At the PBEsol + harmonic transition-state theory on rescaled r²SCAN geometries and vibrations level, S migration by the interstitial mechanism in PtAl2 in Fm-3m (at rest S takes a site of Pt and pushes that atom out, under 1 bar each of H2S and H2, as if the solution stayed dilute and no compound formed) (remark: not checked against measurements; the lowest interstitial has a host atom off its site, which may take a high barrier to reach; in the undisturbed crystal it would dissolve less, bind to vacancies much more strongly and perhaps move faster; beyond the dilute limit, so only a formal value) shows a log10 of the permeability in atoms/(m s) (100 °C) of -8.5, a log10 of the permeability in atoms/(m s) (400 °C) of 4.3 and a log10 of the permeability in atoms/(m s) (800 °C) of 10.3.

According to r²SCAN + harmonic transition-state theory, migration of the F interstitial in tetragonal tantalum nitride (Ta<sub>4</sub>N<sub>3</sub>) in I4/mmm (kick-out of N by F, fastest direction, nearly isotropic, 1 bar each of HF and H<sub>2</sub>, dilute limit, no compound formation) (remark: not checked against measurements) has a log10 of the permeability in atoms/(m s) (100 °C) of -54.0, a log10 of the permeability in atoms/(m s) (400 °C) of -22.0 and a log10 of the permeability in atoms/(m s) (800 °C) of -7.1.

At the RPBE + harmonic transition-state theory on rescaled r²SCAN geometries and vibrations level, migration of the O interstitial in tetragonal Ti<sub>2</sub>CN in I4<sub>1</sub>/amd (O on the N site with that atom kicked out in the ground state, along the fastest diffusion direction, [001], H<sub>2</sub>O and H<sub>2</sub> at 1 bar each, assuming a dilute solution and no compound formation) (remark: not checked against measurements; the lowest interstitial has a host atom off its site, which may take a high barrier to reach; in the undisturbed crystal it would dissolve less, bind to vacancies much more strongly and perhaps move faster; reaching this path from the most stable site may cost more) shows a log10 of the permeability in atoms/(m s) (100 °C) of -47.7, a log10 of the permeability in atoms/(m s) (400 °C) of -17.5 and a log10 of the permeability in atoms/(m s) (800 °C) of -3.4.

At the PBEsol + harmonic transition-state theory on rescaled r²SCAN geometries and vibrations level, migration of the P interstitial in cubic titanium carbide (TiC) in Fm-3m (lowest-energy state has P occupying a C site with that C displaced, partial pressures of PH<sub>3</sub> and H<sub>2</sub> both 1 bar, assuming dilute solution and no compound) (remark: not checked against measurements; the lowest interstitial has a host atom off its site, which may take a high barrier to reach; in the undisturbed crystal it would dissolve less, bind to vacancies more strongly and perhaps move faster; a lower path may have been missed; reaching this path from the most stable site may cost more) shows a log10 of the permeability in atoms/(m s) (100 °C) of -76.5, a log10 of the permeability in atoms/(m s) (400 °C) of -32.1 and a log10 of the permeability in atoms/(m s) (800 °C) of -11.4.

According to RPBE + harmonic transition-state theory on rescaled r²SCAN geometries and vibrations, migration of the S interstitial in orthorhombic molybdenum nitride (MoN) in Pnma (S on the N site with that atom kicked out in the ground state, along the fastest diffusion direction, [010], H<sub>2</sub>S and H<sub>2</sub> at 1 bar each, assuming a dilute solution and no compound formation) (remark: not checked against measurements; the defect's cell may have distorted, which slightly raises its energy; the small cell strains the interstitial, raising its energy; the barrier along one axis is at rougher settings; a lower path may have been missed) has a log10 of the permeability in atoms/(m s) (100 °C) of -98.3, a log10 of the permeability in atoms/(m s) (400 °C) of -45.9 and a log10 of the permeability in atoms/(m s) (800 °C) of -21.5.

At the r²SCAN + harmonic transition-state theory level, migration of the Cl interstitial in trigonal tantalum carbide (Ta<sub>2</sub>C) in P-3m1 (Cl replacing C at rest, the C atom expelled, fastest in-plane direction of (001), under 1 bar of Cl<sub>2</sub> gas, ideal dilute solution, no compound phase) (remark: not checked against measurements; the lowest interstitial has a host atom off its site, which may take a high barrier to reach; in the undisturbed crystal it would dissolve less, bind to vacancies more strongly and perhaps move faster; one saddle of the network is mostly a move of host atoms, with an assumed prefactor; one hop wasn't confirmed by a DFT saddle, so a barrier may be higher; reaching this path from the most stable site may cost more) shows a log10 of the permeability in atoms/(m s) (100 °C) of -78.2, a log10 of the permeability in atoms/(m s) (400 °C) of -35.8 and a log10 of the permeability in atoms/(m s) (800 °C) of -16.0.

At the r²SCAN + harmonic transition-state theory level, migration of the Ar interstitial in tetragonal Ru-Al compound Ru<sub>2</sub>Al<sub>3</sub> in I4/mmm (fastest in-plane direction within (001), 1 bar Ar, dilute limit, no compound formation) (remark: not checked against measurements; the small cell strains the interstitial, raising its energy; the small cell strains the saddle, raising its energy; a lower path may have been missed) shows a log10 of the permeability in atoms/(m s) (100 °C) of -145.5, a log10 of the permeability in atoms/(m s) (400 °C) of -74.1 and a log10 of the permeability in atoms/(m s) (800 °C) of -40.9.

At the PBEsol + harmonic transition-state theory on rescaled r²SCAN geometries and vibrations level, migration of the F interstitial in tetragonal ruthenium oxide (RuO<sub>2</sub>) in P4<sub>2</sub>/mnm (along the fastest direction [001], p(F<sub>2</sub>) = 1 bar, assuming a dilute solution and no compound formation) (remark: not checked against measurements; run without spin, though r2SCAN would give the crystal moments; one saddle of the network is mostly a move of host atoms, with an assumed prefactor; an unconverged hop may be higher; a lower path may have been missed) shows a log10 of the permeability in atoms/(m s) (100 °C) of -7.6, a log10 of the permeability in atoms/(m s) (400 °C) of 3.7 and a log10 of the permeability in atoms/(m s) (800 °C) of 9.0.

At the r²SCAN+rVV10 + harmonic transition-state theory on rescaled r²SCAN geometries and vibrations level, migration of the H interstitial in tetragonal niobium nitride (Nb<sub>4</sub>N<sub>3</sub>) in I4/mmm (over-barrier hopping only, fastest axis, (001) in-plane, in H<sub>2</sub> at 1 bar, treated as a dilute solid solution with no compound precipitating) (remark: not checked against measurements; a lower path may have been missed; beyond the dilute limit, so only a formal value) shows a log10 of the permeability in atoms/(m s) (100 °C) of -20.0, a log10 of the permeability in atoms/(m s) (400 °C) of -2.2 and a log10 of the permeability in atoms/(m s) (800 °C) of 6.1.